First-principles data

Within RPBE//rev-vdW-DF2, the reaction CH3CH2C* → CH3CHC* + H* on Ir(111) is found to have a transition-state energy relative to the adsorbed reactant of 0.96 eV.